{"formula": "LaMg(100) on a Ru(10-10) substrate, coincidence cell 3", "xc": "r2SCAN+rVV10", "work of separation [J/m²]": 3.73, "shortest distance across [Å]": 2.56, "contact potential [eV]": -2.32}
{"formula": "FeBO3(10-14) on an Al2TiO5(010) substrate", "xc": "r2SCAN+rVV10", "work of separation [J/m²]": 0.957, "shortest distance across [Å]": 1.90, "interface dipole [eV]": -0.538}
{"formula": "BaWO4(101) on a MgSiN2(010) substrate", "xc": "r2SCAN+rVV10", "work of separation [J/m²]": 0.831, "shortest distance across [Å]": 1.78, "interface dipole [eV]": -2.60}
{"formula": "BaAg2(011) on a BaPd(010) substrate", "xc": "r2SCAN+rVV10", "work of separation [J/m²]": 0.759, "shortest distance across [Å]": 2.84, "contact potential [eV]": 0.176}
{"formula": "FeNi(001) on a Nb5Te4(100) substrate", "xc": "r2SCAN+rVV10", "work of separation [J/m²]": 1.31, "shortest distance across [Å]": 2.45, "contact potential [eV]": 0.416}
{"formula": "Ge(110) on an InP(110) substrate", "xc": "r2SCAN+rVV10", "work of separation [J/m²]": 1.95, "shortest distance across [Å]": 2.36, "interface dipole [eV]": 0.130}
{"formula": "W5Si3(100) on a Ti5Si4(001) substrate", "xc": "r2SCAN+rVV10", "work of separation [J/m²]": 3.48, "shortest distance across [Å]": 2.39, "contact potential [eV]": 0.902}
{"formula": "P63/mmc Ti(0001) on P6/mmm AlB2(0001)", "xc": "r2SCAN+rVV10", "work of separation [J/m²]": 7.30, "shortest distance across [Å]": 2.39, "contact potential [eV]": -1.49}